Calculated properties

transition-state theory with Eckart tunneling on CCSD(T)//ωB97X-D3(BJ) gives the exchange reaction SiH(CH₃)₂(N(CH₃)₂) (g) + SiH₄ (g) → SiH₂(CH₃)(N(CH₃)₂) (g) + SiH₃CH₃ (g) (remark: not checked against measurements) a log₁₀ of the second-order rate constant (cm³ molecule⁻¹ s⁻¹) in the infinite-pressure limit at 100 °C of -52.2, a log₁₀ of the second-order rate constant (cm³ molecule⁻¹ s⁻¹) in the infinite-pressure limit at 200 °C of -44.3, a log₁₀ of the second-order rate constant (cm³ molecule⁻¹ s⁻¹) in the infinite-pressure limit at 300 °C of -39.0 and a log₁₀ of the second-order rate constant (cm³ molecule⁻¹ s⁻¹) in the infinite-pressure limit at 400 °C of -35.4.

r2SCAN+rVV10 predicts that Y on W's site beside an adatom of H in free-standing monolayer 2H-WS2 (remark: the same atoms are lower as another defect; such values missed their lab check) has a (2-/1-) level relative to the valence band maximum of 1.93 eV, a (2-/1-) level's depth below the conduction band minimum of 0.04 eV and an ε(-1/-2) − E_vac of -4.02 eV.

RPBE ΔSCF on r2SCAN+rVV10 geometries gives a C atom (in C8H21N2Si; bonded to 3 H and C; one of 3 alike) of reacted SiH2(NEt2)2 (split into C8H21N2Si (on W) and H (on W)) on bare W(110) (coverage 0.67 per nm²) (remark: its lab check passed, but had no case like this; other products may be lower; the hole is probably overscreened in this small cell; a charge-transfer final state, so the main line may lie higher) a binding energy of the C 1s photoemission line (zero at the Fermi level, calibrated using one measured line) of 285.60 eV.

a mean-field microkinetic model on r2SCAN+rVV10//rev-vdW-DF2 (worse than guessing on published processes) gives Co thermal ALD on the Co(0001) surface with Co(acac)2 as the precursor and O₃ as the co-reactant (doses: 10 Pa for 2 s then 100 Pa for 10 s, with 5 s purges, acac: acetylacetonate) (remark: this model missed its lab check; the growth of metal is probably false, as such processes give oxides; the model has no sink for the precursor's carbon, so any that stays limits growth; the precursor may be bound too weakly, as this method favours another spin; saturation is unsure, as dense layers rebuild the surface) a minimum temperature of the ALD window, scanned from 50 to 400 °C of 275 °C.

r2SCAN on r2SCAN+rVV10 geometries predicts that the reaction Al-O + H2 → Al-H + H-O of one molecule with one Al-O bond in amorphous Al3O3N (at one 1.74 Å bond picked for a low transition state, with the attacked Al bonded to 3 O and 1 N, and the leaving O to 3 Al at angles of 117° and 126° to the bond) (remark: barely checked against measurements; a learned potential made the glass; probably about 0.2 eV too low, to judge by coupled cluster on molecules; the search is unsure in glasses with a metal; the attacked bond doesn't fully break) has an ETS (vs. free gas + empty glass) of 1.42 eV and an E_act with respect to the molecule's most favorable state next to the bond of 0.72 eV.

RPBE-D3//r2SCAN+rVV10 predicts that SiMe3(NMe2) adsorbed on fluorinated bixbyite Y2O3(111), with 9.3 F per nm² (molecular adsorption, coverage 0.52 nm⁻²) (remark: not checked against measurements; one of several forms of this termination) has an adsorbate binding energy Eb (more negative = stronger binding) of -0.84 eV.

r²SCAN gives B in an interstitial position in TiSi₂ (titanium disilicide) (Cmcm) (P_B₂H₆ = P_H₂ = 1 bar, solid solution only, compounds not considered) (remark: not checked against measurements) a log₁₀ solubility of B (B/host atomic ratio) at 100 °C of -25.8, a log₁₀ solubility of B (B/host atomic ratio) at 400 °C of -12.3 and a log₁₀ solubility of B (B/host atomic ratio) at 800 °C of -5.9.

BEEF-vdW on rev-vdW-DF2 geometries predicts that an ordered monolayer of the alcohol C12H26O (R-OH → RO* + ½ H2, R = dodecyl) on pristine Al(111) (areal density 4.15 nm⁻², 2-molecule supercell) (remark: not checked against measurements; a thicker slab binds a little more weakly) has an energy of reaction per attached molecule starting from the unfunctionalised substrate and the gas (negative if downhill) of -1.83 eV.

TASK predicts that extra O atom at an interstitial site near the amorphous HfO₂/amorphous InGaZnO₄ interface (0.7 Å inward from interface 1 in amorphous InGaZnO₄, bonded to 1 In + 1 O at q = +1 and to 1 Ga + 1 In + 1 Zn at q = -2) (remark: one site in one model; the defect moves or rebonds away from this site; its depth differs with its charge; the same calculation in HSE06 missed its lab check) has an effective correlation energy U_eff at charge state 0 of 1.50 eV.

r²SCAN gives near-interface N vacancy in SiO₂/GaN(11̄00) (1.8-Å depth into GaN relative to interface 2, bonded to 4 Ga atoms) (remark: one site in one model; shallow levels aren't counted; the defect moves or rebonds away from this site; a charge may be bound only by the small cell) a stable charge state at the VBM of GaN of 3 e and a stable defect charge state at EF = EC of GaN of 1 e.

HISS gives H at an interstitial site in amorphous In-Ga-Zn oxide (In:Ga:Zn = 5:1:6 at. ratio) (162-atom supercell, sample 5, EF at the CBM, referenced to ½H₂) (remark: a learned potential made the glass; the activation energy is too high, to judge by measurements) an E_f + Em (lowest formation energy, long-range migration barrier), q = +1 of 0.38 eV.

RPBE//r2SCAN+rVV10 gives the reaction O-H* + Fe(acac)3 → O-Fe(acac)2* + Hacac (first ligand exchange) on silanol-terminated SiO₂(101) in the α-cristobalite structure, αOH = 4.9 OH/nm² (single silanols only) (1.63 nm² supercell) (remark: not checked against measurements) a binding energy before reaction (negative if bound) of 0.19 eV, a reaction energy ΔE, separated reactants → separated products of 0.05 eV, a reaction energy from separated reactants to separated products, best site found of 0.29 eV, an E(adsorbed products) − E(separated reactants), before desorption of 0.74 eV and an energy of desorption of the gaseous product of -0.69 eV.

r²SCAN gives a vacancy–P defect pair (V_{O}–P_{Si}) in zircon-type ZrSiO₄ (defect charge of -3) a Bader charge on a single O atom at 3.3 Å from the defect centre of -1.49 e, a Bader charge on a single Si atom at 3.4 Å from the defect centre of 3.18 e, an O Bader charge (mean of 2 atoms, 3.4 Å from defect centre) of -1.50 e, a Bader charge on a single O atom at 3.5 Å from the defect centre of -1.52 e, a Bader charge on a single O atom at 3.8 Å from the defect centre of -1.49 e and a Bader charge on a single O atom at 3.9 Å from the defect centre of -1.50 e.

HSE predicts that Ga substituting for As near the interface of Al₂O₃ with the cation-terminated In₀.₅Ga₀.₅As(001) surface (IF 1, upper cation-terminated (001) In₀.₅Ga₀.₅As face against Al₂O₃, depth 2.6 Å in In₀.₅Ga₀.₅As, NN: 2 Ga, 2 In) (remark: one site in one model; its depth differs with its charge) has a spin-only total magnetic moment of the supercell, charge state +1 of 1 μ_B, a closest-neighbor bond length of the Ga atom, to O, charge state +1 of 1.912 Å, a net atomic charge on the Ga atom from IAO population analysis, charge state +1 of 0.52 e and a largest atomic Hirshfeld spin population, on Ga, charge state +1 of 0.27 μ_B.

a mean-field microkinetic model on r2SCAN+rVV10//rev-vdW-DF2 (worse than guessing on published processes) predicts that Ir growth on Ir(111) by thermal ALD, half-cycle A: Ir(CH₂CHCH₂)(CO)₃, half-cycle B: H₂ (doses: 10 Pa for 2 s then 100 Pa for 10 s, with 5 s purges) (remark: this model missed its lab check; the model has no sink for the precursor's carbon, so any that stays limits growth; near this end, growth that counts as self-limited may still rise with the dose) has a minimum temperature of the ALD window, scanned from 50 to 400 °C of 275 °C.

r²SCAN gives an O atom (bonded to 4 Zn; 3.39 Å from the defect) at interstitial H (charge -1; as a hydroxyl; nearest metals Zn at 2.4 Å, Zn at 2.5 Å, Zn at 2.5 Å, Zn at 2.5 Å and In at 3.1 Å) in amorphous In-Zn mixed oxide with a molar In-to-Zn ratio of 1:2 (remark: such values missed their lab check; a learned potential made the glass; it may ionize in a larger cell; metals trap two of the electrons, and in HSE06 such forms are almost never as stable as charge +1; includes a lasting rearrangement of the glass) an electric quadrupole coupling constant C_Q of the O-17 nucleus of 1.29 MHz and an electric field gradient asymmetry parameter of 0.40.

HSE06 on r2SCAN geometries predicts that an O atom (bonded to 2 In and 1 Zn; 3.13 Å from the defect) at interstitial H (charge -1; as H on metal; nearest metals In at 1.9 Å, In at 1.9 Å, Ga at 3.2 Å, Ga at 3.3 Å and Ga at 3.3 Å) in amorphous In-Ga-Zn oxide (In:Ga:Zn = 3:1:1) (remark: such values missed their lab check; a learned potential made the glass; usually not the lowest form at this charge) has an electric quadrupole coupling constant C_Q of the O-17 nucleus of 5.24 MHz.

GGA-PBEsol gives Pd segregant at the coincidence interface between Mo(110) and β-Si₃N₄(0001) (one solute per 1.05 nm² of interface, lattice-matched at 15:2 surface cells with a 19.5° twist, mismatch strain of 3.6% and 1.5% taken up by Si₃N₄) (remark: the same calculation in r2SCAN missed its lab check; an idealized interface, with no sites tried inside the Si3N4; the fracture surfaces are metastable; the parted face has a broken bond, near which the guest sits; includes a transfer of charge that parted faces wouldn't have) a ΔW_sep per solute atom (Rice-Wang), solute on the Si₃N₄ fracture surface, negative for embrittlement of 0.33 eV.

r²SCAN predicts that an In atom (bonded to 5 O; 2.57 Å from the defect) at an O vacancy (charge +2; the missing O was bonded to 2 In and 1 Zn; nearest metals Zn at 1.7 Å, In at 2.5 Å, In at 2.6 Å, In at 3.4 Å and In at 3.5 Å) in amorphous In-Ga-Zn oxide (In:Ga:Zn = 10:1:1) (remark: such values missed their lab check, which had only other elements; a learned potential made the glass) has a ¹¹⁵In NQCC (C_Q) of 213 MHz and an electric field gradient asymmetry parameter of 0.62.

RPBE//rev-vdW-DF2 predicts that Me-amd loss from adsorbed Al(Me-amd)(C₂H₅)₂ on Al-terminated NiAl(100), giving adsorbed Al(C₂H₅)₂ and adsorbed Me-amd (Me-amd: N,N'-dimethylacetamidinate) (remark: a bond is so stretched that an adsorbate may be little more than its pieces) has a reaction barrier measured from the adsorbed reactant of 0.60 eV.

r2SCAN+rVV10 predicts that the reaction PH2* → PH* + H* (decomposition of an adsorbed fragment; the group's H moves to a surface C atom that is bonded to its site) at two bonded surface atoms (C-PH2 and bare C) on otherwise H-covered diamond(110) (cell area 1.07 nm²) (remark: not checked against measurements) has a total-energy change on reaction of -0.65 eV.

PBEsol on HSE06 geometries predicts that a F–B defect pair (F_{C}–B_{Si}) in 4H-silicon carbide (P6₃mc) (4H polytype, charge +1, spin 1/2, on the hexagonal site of Si and the quasi-cubic site of C, about C1 symmetry, nucleus: Si with 3 C at 1.84 to 1.85 Å, with the most spin) (remark: this charge is never the stable one; the isotropic part lacks core polarization) has a ²⁹Si isotropic hyperfine coupling constant of -195 MHz and a ²⁹Si dipolar hyperfine coupling T (A∥ = a_iso + 2T) of -48.0 MHz.

PBEsol ΔSCF on r2SCAN+rVV10 geometries gives a C atom (in C6H17HfN2O; bonded to 3 H and N; C-N 1.47 Å) of the adsorbed product of the step O-Hf(NEtMe)3* + H2O → O-Hf(NEtMe)2(OH)* + HNEtMe (earlier: Hf(NEtMe)4 binds at O-H and loses NEtMe as HNEtMe) on amorphous InGaZnO4 with 6.9 OH per nm² (coverage 0.86 per nm²) (remark: not checked against measurements; one small patch, and a learned potential made the glass; the surface is metastable, as it has a lower form; the product may have lower forms) a core-level C 1s binding-energy shift relative to C bonded to 3 H and N in gaseous Hf(NEtMe)4, a mean over 4 such atoms of -0.81 eV.

harmonic transition-state theory on rev-vdW-DF2 gives the elementary step PtCl₂(CO)₂* → PtCl(CO)₂* + Cl* on the I-precovered (5.7 per nm²) Si-terminated PtSi(011) surface, axes b < a < c (supercell area of 1.58 nm²) (remark: this method missed its lab check on clean surfaces' barriers; the surface itself rearranges; it may split as it lands; the barrier may be far too high, as the top wasn't joined to the reactant; no saddle, as the path falls straight to the products; may be too fast, as any rise to the separated fragments isn't counted) a log10 kf(200 °C) in s⁻¹ of 4.7, a log10 kf(300 °C) in s⁻¹ of 6.0 and a log10 kf(400 °C) in s⁻¹ of 7.0.

r²SCAN gives an O atom (bonded to 1 In and 2 Ga; 3.31 Å from the defect) at an O vacancy holding one H (charge +1; as H on metal; the missing O was bonded to 2 In, 1 Ga and 1 Zn; nearest metals Ga at 2.1 Å, In at 2.2 Å, Zn at 2.3 Å, In at 2.9 Å and Ga at 3.5 Å) in a-InGaZnO (In:Ga:Zn = 2:3:1) (remark: such values missed their lab check; a learned potential made the glass) an electric quadrupole coupling constant C_Q of the O-17 nucleus of 6.14 MHz and an electric field gradient asymmetry parameter of 0.32.

RPBE-D3//r2SCAN+rVV10 gives GaEt3 adsorbed on fluorinated monoclinic ZrO2(-111), with 18.0 F per nm² (molecular adsorption, coverage 0.75 nm⁻²) (remark: not checked against measurements; the surface is metastable, as it has a lower form) an adsorbate binding energy Eb (more negative = stronger binding) of -0.54 eV.

r²SCAN predicts that the 14 O atoms (those within 4 Å of the defect) at an O vacancy holding one H (charge -1; as H on metal; the missing O was bonded to 2 Ga and 1 Zn; nearest metals Ga at 1.5 Å, Ga at 1.7 Å, Zn at 2.1 Å, Zn at 3.2 Å and Zn at 3.4 Å) in a-InGaZnO (In:Ga:Zn = 1:1:2) (remark: not checked against measurements; a learned potential made the glass; metals trap two of the electrons, and in HSE06 such forms are almost never as stable as charge +1; without the cell's charged background, about 0.2 eV higher per unit of positive charge) has a mean O 1s binding energy shift in the initial-state approximation, relative to the same atoms without the defect of -0.18 eV.

transition-state theory with Eckart tunneling on PW6B95-D3(BJ)//ωB97X-D3(BJ) (ωB97X-V for some structures) gives the gas-phase ligand exchange Ni(acac)2 + HCOOH → Ni(HCOO)(acac) + acacH (Hacac: acetylacetone (enol), acac: acetylacetonate) (remark: the same calculation in ωB97M-V missed its lab check on rates; a ground state's spin is unsure; overstated, as the saddle lies below the reactants; another path may be far faster) a log₁₀ of the second-order rate constant (cm³ molecule⁻¹ s⁻¹) in the infinite-pressure limit at 100 °C of -16.4, a log₁₀ of the second-order rate constant (cm³ molecule⁻¹ s⁻¹) in the infinite-pressure limit at 200 °C of -16.1, a log₁₀ of the second-order rate constant (cm³ molecule⁻¹ s⁻¹) in the infinite-pressure limit at 300 °C of -15.9 and a log₁₀ of the second-order rate constant (cm³ molecule⁻¹ s⁻¹) in the infinite-pressure limit at 400 °C of -15.7.

r²SCAN predicts that a H–Si defect pair (Hᵢ–Si_{N}) in beta-silicon nitride (P6₃/m) (3-fold Si-coordinated N site, mean distance 1.74 Å, total magnetic moment 1 μB for q = -1 and 0 μB for q = -2, metastable configuration for q = -2) (remark: one charge is never the lowest (negative U); the pair isn't bound at some charges; such energies were too low in their lab check) has a vertical emission energy for radiative capture of an electron by the defect in charge state -1 of 0.18 eV, a vertical defect-to-conduction-band transition energy, initial charge -2 of 2.27 eV, a vertical photoluminescence energy for hole capture at charge -2 of 2.72 eV and a vertical hole photoionization energy of the defect in charge state -1 of 4.81 eV.

harmonic transition-state theory on r2SCAN+rVV10//rev-vdW-DF2 gives the reaction HCl* → Cl* + H* on Ni-terminated δ-Ni2Si(100) (axes b < a < c) precovered with 2.9 PF3 per nm² (supercell area of 1.05 nm²) (remark: the same calculation in rev-vdW-DF2 missed its lab check on clean surfaces' barriers; any barrier to entering the layer is left out) a decadic logarithm of the reactive sticking coefficient at 300 °C in the absence of blocking by the layer of 0.0.

GGA-PBEsol predicts that Mn substituting for Mo at the coincidence interface of tetragonal MoSi₂(110) with Ti-terminated TiN(111) (one solute per 0.71 nm² of interface, lattice-matched at 4:9 surface cells with a 0.1° twist, mismatch strain of 0.9% and 0.6% taken up by TiN) (remark: the same calculation in r2SCAN missed its lab check; an idealized interface, with no sites tried inside the TiN; the conductor would break within itself first) has a ΔW_sep per solute atom (Rice-Wang), solute on the MoSi₂ fracture surface, negative for embrittlement of -0.30 eV.

r²SCAN predicts that an O atom (bonded to 3 In at 2.02 to 2.12 Å) in amorphous In-Ga mixed oxide with a molar In-to-Ga ratio of 1:2 (no defects, quench #3) (remark: such values missed their lab check; a learned potential made the glass) has an electric quadrupole coupling constant C_Q of the O-17 nucleus of 5.74 MHz and an electric field gradient asymmetry parameter of 0.46.